{"compound": "α-quartz SiO2", "space_group": "P3221", "system": "interstitial H, net spin 0 μB at charge +1 and 1 μB at charge 0", "method": "HSE06", "remark": "one charge is never the lowest (negative U); such values missed their lab check", "relaxation energy in charge state +1, from the equilibrium geometry of charge state 0 [eV]": 5.32}
{"compound": "monoclinic HfO2", "space_group": "P21/c", "system": "S on O's site next to a vacancy of O, charge 0, on the O site with 3 Hf at 2.04 to 2.14 Å", "method": "r²SCAN", "remark": "such values missed their lab check, which had only other elements; the frozen core may make Hf's shifts 10 to 20% too large", "initial-state Hf 4f core-level shift ΔEB with respect to the perfect crystal for the atom at 2.0 Å from the defect centre [eV]": -0.48, "initial-state Hf 4f core-level shift ΔEB with respect to the perfect crystal for the atom at 2.1 Å from the defect centre [eV]": -0.04, "initial-state Hf 4f core-level shift ΔEB with respect to the perfect crystal for the atom at 2.6 Å from the defect centre [eV]": 0.10, "initial-state Hf 4f core-level shift ΔEB with respect to the perfect crystal for the atom at 3.0 Å from the defect centre [eV]": -0.08, "initial-state Hf 4f core-level shift ΔEB with respect to the perfect crystal for the atom at 3.7 Å from the defect centre [eV]": 0.17, "initial-state Hf 4f core-level shift ΔEB with respect to the perfect crystal for the atom at 4.1 Å from the defect centre [eV]": 0.14}
{"compound": "Cu", "space_group": "Fm-3m", "system": "free-standing 0.85 nm diameter [111] nanowire, 31 atoms per repeat, 300 K, current along the wire", "method": "RPBE on rescaled r2SCAN geometries", "remark": "not checked against measurements", "ballistic conductance G with a rigid -0.2 eV shift of the Fermi level [G₀]": 3.09, "ballistic conductance G with a rigid -0.1 eV shift of the Fermi level [G₀]": 6.14, "ballistic conductance G with a rigid +0.1 eV shift of the Fermi level [G₀]": 5.81, "ballistic conductance G with a rigid +0.2 eV shift of the Fermi level [G₀]": 4.94}
{"compound": "aniline adsorbed on hydroxylated bixbyite In2O3(111), with 3.4 bridging OH per nm²", "system": "coverage 0.56 per nm², intact", "method": "r2SCAN+rVV10", "remark": "a bond of the surface opens", "shortest bond from adsorbate N to surface In [Å]": 2.40, "shortest H···O hydrogen-bond distance (adsorbate N-H donor) [Å]": 1.71, "largest adsorption-induced change in N-H bond length [Å]": 0.042, "largest adsorption-induced change in C-N bond length [Å]": 0.021}
{"compound": "bare Mo(110) slab", "system": "reaction SiH3(NiPr2) → SiH2(NiPr2)* + H* (SiH3(NiPr2) = (diisopropylamino)silane) at a full inhibitor layer of butanethiol (bound by BuSH → C4H9S* + ½ H2; 5.9 per nm²), A = 1.54 nm², P = 10 Pa", "method": "transition-state theory on r2SCAN+rVV10", "remark": "not checked against measurements; from a constrained structure, not a true saddle; the final products' energy is unknown; the inhibitors move aside, over an unknown barrier; the top may be a constrained point on the way into the layer; with estimated vibrations", "common logarithm of the net per-site reaction rate in s⁻¹ at 150 °C, competition from other reactions ignored": -39.7, "common logarithm of the net per-site reaction rate in s⁻¹ at 250 °C, competition from other reactions ignored": -32.4, "common logarithm of the net per-site reaction rate in s⁻¹ at 350 °C, competition from other reactions ignored": -27.4}
{"compound": "gaseous B(SiH3)3", "system": "name: tris(silyl)borane", "method": "ωB97X-D3(BJ)", "q_Hirshfeld(B) [e]": -0.09, "Hirshfeld charge on each silyl ligand [e]": 0.03}
{"compound": "the gas-phase dissociative ionization e⁻ + H2NO → NH2 + O⁺ + 2 e⁻", "method": "B2GP-PLYP-D3(BJ)//ωB97X-D3(BJ)", "remark": "not checked against measurements", "thermochemical threshold Eth(0 K) [eV]": 17.36}
{"compound": "gaseous TeH(SiMe3)", "system": "name: hydrido(trimethylsilyl)tellurium", "method": "PBE0-D3(BJ)//ωB97X-D3(BJ)", "remark": "not checked against measurements", "vertical IP [eV]": 8.09, "adiabatic ionization energy [eV]": 7.87}
{"compound": "amorphous In-Ga-Zn oxide (In:Ga:Zn = 3:1:1)", "system": "O atom (bonded to 1 In, 1 Ga and 1 Zn; 3.85 Å from the defect) at interstitial H (charge +1; as a hydroxyl; nearest metals Ga at 2.4 Å, Zn at 2.7 Å, Zn at 2.8 Å, Zn at 2.9 Å and Ga at 3.0 Å)", "method": "LAK on r2SCAN geometries", "remark": "such values missed their lab check; a learned potential made the glass", "nuclear quadrupole coupling constant C_Q of ¹⁷O [MHz]": 3.46}
{"compound": "nickel monoaluminide", "space_group": "Pm-3m", "system": "Mo solute, rich limits from the elemental reference phases or the onset of spontaneous vacancy formation, neglecting secondary compound phases", "method": "RPBE on r2SCAN geometries", "remark": "the same calculation in r2SCAN missed its lab check", "activation energy for Al-vacancy-mediated diffusion at equilibrium under Ni-rich conditions, referenced to the most stable site [eV]": 2.59, "equilibrium activation energy for diffusion by the Al vacancy mechanism, relative to its most stable site (Al-rich limit) [eV]": 4.85}
{"compound": "alpha-gallium(III) oxide", "space_group": "R-3c", "system": "Ta_Ga, charge state +2, free-carrier scattering neglected, defect concentration 1 × 10²⁰ cm⁻³, directionally averaged", "method": "PBEsol (partly with r2SCAN force constants) + T-matrix and Boltzmann transport", "remark": "the same calculation in r2SCAN missed its lab check on dopants that give free carriers; the defect's scattering is probably a little low", "κ_lat at 300 K with the defect modeled as a pure force-constant perturbation [W m⁻¹ K⁻¹]": 13.8}
{"compound": "AlH2Cp adsorbed on Al-terminated Al3Ti(110)", "method": "detailed balance with unit sticking on r2SCAN+rVV10//rev-vdW-DF2", "remark": "the same calculation in rev-vdW-DF2 missed its lab check on binding energies", "log₁₀ of the desorption rate coefficient in s⁻¹ at 200 °C": -7.4, "log₁₀ of the desorption rate coefficient in s⁻¹ at 300 °C": -3.0, "log₁₀ of the desorption rate coefficient in s⁻¹ at 400 °C": 0.1}
{"compound": "antipolar orthorhombic (Pbca) Hf0.5Zr0.5O2 with Sc on 6.25% of the cation sites and F on 3.12% of the anion sites", "system": "stress-free, one quasi-random Hf15Zr15Sc2O62F2 cell", "method": "r2SCAN+rVV10", "effective coordination number of O": 3.5, "average length of bonds to O [Å]": 2.137, "effective coordination number of F": 2.9, "average length of bonds to F [Å]": 2.211}
{"compound": "clean (100) surface of TiN", "system": "(2,4-dimethylpentadienyl)(ethylcyclopentadienyl)ruthenium adsorbed on a full inhibitor layer of butylphosphonic acid (bound by BuPO3H2 → PC4H10O3* + ½ H2; 5.6 per nm²), 1.78 nm² periodic slab model", "method": "optB88-vdW//r2SCAN+rVV10", "remark": "not checked against measurements; its electronic state is in doubt", "ΔE_ads for the molecularly adsorbed state (negative = stable) [eV]": -0.61}
{"compound": "low-density a-InGaZnO4 (ρ = 4.75 g/cm³)", "system": "In atom (neighbours O at 2.12, 2.17, 2.21, 2.28 and 2.39 Å; H at 1.95 Å; nearest metal Ga at 3.07 Å; 1.95 Å from the defect) at an O vacancy holding two H (charge +1; as two H on metals; the missing O was bonded to 1 In and 3 Zn; nearest metals Zn at 1.8 Å, In at 2.0 Å, Zn at 2.1 Å, Zn at 3.0 Å and Zn at 3.1 Å)", "method": "LAK on r2SCAN geometries", "remark": "a learned potential made the glass; the structure isn't a minimum in HSE06; this form is never the stable one in HSE06", "s-orbital spin population in the atom's PAW sphere [electrons]": 0.007, "p-orbital spin population in the atom's PAW sphere [electrons]": 0.010, "net spin of d character in the atom's projector augmented-wave sphere [electrons]": 0.004}
{"compound": "gas-phase dissociative electron attachment e⁻ + CuCl(PMe3) → CuCl⁻ + PMe3", "method": "PBE0-D3(BJ)//ωB97X-D3(BJ)", "remark": "not checked against measurements", "thermochemical threshold Eth(0 K) [eV]": 0.95}
{"compound": "the Si vacancy on Si/Ti-terminated FeB-type TiSi(001)", "system": "ideal cut, lowest-energy termination", "method": "RPBE", "remark": "the same calculation in r2SCAN missed its lab check on pure metals' adatoms; uses lower magnetic states in which it wasn't relaxed; this ideal face wouldn't be stable in equilibrium", "energy barrier to migration parallel to [010] [eV]": 2.06, "sum of formation and migration energies for diffusion along [010], stoichiometric composition at 300 °C [eV]": 3.40, "migration energy perpendicular to [010] [eV]": 2.43, "sum of formation and migration energies for diffusion across [010], stoichiometric composition at 300 °C [eV]": 3.78}
{"compound": "the reaction Ru(PhEt)(chd)* → Ru(cyclo[CH2CHCHCHCHCH])(PhEt)* + H* on Ru(0001) precovered with 7.5 NH per nm²", "system": "1.59 nm² cell, PhEt: ethylbenzene, chd: 1,3-cyclohexadiene", "method": "harmonic transition-state theory on optB88-vdW//rev-vdW-DF2", "remark": "the same calculation in rev-vdW-DF2 missed its lab check on clean surfaces' barriers; may be too fast, as any rise to the separated fragments isn't counted", "log10 of the forward rate coefficient in s⁻¹ at 200 °C": 4.4, "log10 of the forward rate coefficient in s⁻¹ at 300 °C": 5.9, "log10 of the forward rate coefficient in s⁻¹ at 400 °C": 6.9}
{"compound": "aluminum nitride", "system": "Sb_Al, uncharged defects at 1E20/cm3, mean over crystal directions", "method": "HSE06 (partly with r2SCAN force constants) + T-matrix and Boltzmann transport", "remark": "the same calculation in r2SCAN missed its lab check", "suppression of the phonon thermal conductivity at 300 K [%]": 70, "1/κ_defective − 1/κ_pristine at 300 K [m K/kW]": 6.9}
{"compound": "gas-phase reaction SeMe(SiMe3) → SeMe + SiMe3", "method": "a collision-limit estimate on r2SCAN-D4//PBE0-D3(BJ)", "remark": "not checked against measurements", "common logarithm of an upper bound on the high-pressure-limit rate constant in s⁻¹ at 200 °C": -16.5, "common logarithm of an upper bound on the high-pressure-limit rate constant in s⁻¹ at 300 °C": -10.4, "common logarithm of an upper bound on the high-pressure-limit rate constant in s⁻¹ at 400 °C": -6.2}
{"compound": "one K atom on free-standing graphene with a divacancy rebuilt as three pentagons and three heptagons", "method": "HSE06+rVV10 on r2SCAN+rVV10 geometries", "remark": "not checked against measurements", "permeation barrier across the sheet, referenced to the landing site [eV]": 12.34}
{"compound": "polar Pca2₁ Hf0.5Zr0.5O2 containing Sc on 6.25% of cation sites together with compensating O-site vacancies on 1.56% of O sites", "system": "lattice-matched to the polar phase's (111) plane under -2% biaxial strain, own minimum-energy orientation, cation disorder from a single Hf15Zr15Sc2O63 SQS", "method": "HSE06 on r2SCAN+rVV10 geometries", "remark": "not checked against measurements", "relative energy with respect to the ferroelectric Pca2_1 film [meV per formula unit]": -1.1}
{"compound": "gas-phase dissociative ionization e⁻ + GeH3(OSiMe3) → GeH2(OSiMe3) + H⁺ + 2 e⁻", "method": "PBE0-D3(BJ)//ωB97X-D3(BJ)", "remark": "not checked against measurements", "thermochemical threshold Eth(0 K) [eV]": 17.02}
{"compound": "gas-phase ligand exchange Rh(C2H4)2Cp + Al(CH3)3 → Rh(C2H4)2(CH3) + Al(CH3)2Cp", "method": "transition-state theory with Eckart tunneling on ωB97M-V//ωB97X-D3(BJ)", "remark": "not checked against measurements", "log₁₀ of the rate coefficient in cm³ molecule⁻¹ s⁻¹ at 100 °C in the high-pressure limit": -28.7, "log₁₀ of the rate coefficient in cm³ molecule⁻¹ s⁻¹ at 200 °C in the high-pressure limit": -26.1, "log₁₀ of the rate coefficient in cm³ molecule⁻¹ s⁻¹ at 300 °C in the high-pressure limit": -24.3, "log₁₀ of the rate coefficient in cm³ molecule⁻¹ s⁻¹ at 400 °C in the high-pressure limit": -23.1}